{"compound": "Ag2Cu3NiSn2", "space_group": "Pm, monoclinic", "system": "neutral vacancy on the silver sublattice (next to 2 Ag, 4 Cu, 2 Ni and 4 Sn), 32-site supercell, all Δμ = 0 relative to the elemental phases", "method": "r2SCAN", "defect formation energy [eV]": 0.22}
{"compound": "NbW3S5Se3", "space_group": "P3m1, trigonal", "system": "neutral niobium-on-tungsten antisite defect (site 3 of 3), 36-site supercell, all Δμ = 0 relative to the elemental phases", "method": "r2SCAN+D3(BJ)", "defect formation energy [eV]": -0.94}
{"compound": "Ca2YAl9", "space_group": "R-3m, rhombohedral", "system": "neutral vacancy on the aluminum sublattice (site 3 of 3), 48-site supercell, all Δμ = 0 relative to the elemental phases", "method": "PET-OMat-S (machine-learned potential)", "defect formation energy [eV]": 0.87}
{"compound": "MgNiF5", "space_group": "C2/c, monoclinic", "system": "neutral magnesium-on-nickel antisite defect, 28-site supercell, all Δμ = 0 relative to the elemental phases", "method": "PBEsol", "remark": "not the ground state", "defect formation energy [eV]": -4.97}
{"compound": "Ag7Al", "space_group": "C2/m, monoclinic", "system": "neutral aluminum-on-silver antisite defect (next to 12 Ag), supercell size: 32 atoms, chemical potential limit: Ag-rich", "method": "PBEsol", "remark": "doubtful", "defect formation energy [eV]": -0.09}
{"compound": "In3Ga3STe5", "system": "neutral Te-on-S antisite in a sheet, 60-atom cell, from the pure elements", "method": "HSE06", "defect formation energy [eV]": 0.25}
{"compound": "Al7P2As5", "space_group": "Cm", "system": "neutral Al vacancy (site 5 of 7), 42-atom cell, from the pure elements", "method": "optPBE-vdW", "remark": "doubtful: it includes the strain energy of another functional's geometry", "defect formation energy [eV]": 4.41}
{"compound": "ordered Zr0.25Ti0.75Si0.875Ge0.125", "space_group": "Cm, monoclinic", "system": "neutral zirconium-on-titanium antisite defect (site 5 of 5), 32-site supercell, all Δμ = 0 relative to the elemental phases", "method": "HSE06", "remark": "doubtful: it includes the strain energy of another functional's geometry", "defect formation energy [eV]": -0.47}